DFT results

1. CoRu7 [P-6m2]: r2SCAN mean Bader atomic volume of cobalt 10.3 Å^3, mean Bader atomic volume of ruthenium 13.6 Å^3